Computed values

Crystal	Case	Theory	Remark	Energy required for desorption of the etch product [eV]
fluorinated α-Al2O3(0001) with 15.3 F/nm²	reaction Al(acac)2* + F* → Al vacancy + AlF(acac)2(g) at a top Al atom (originally bonded to 3 O and 3 F), 1.37 nm² cell	rev-vdW-DF2//r2SCAN+rVV10	not checked against measurements; a state may be metastable	1.76
α-AlF3(01-12) at its fivefold site	reaction Al(NH3)* + 3 F* → Al vacancy + AlF3(NH3)(g) at a top Al atom (originally bonded to 5 F), 1.92 nm² cell	HSE06-D3(BJ)//r2SCAN+rVV10	not checked against measurements	5.81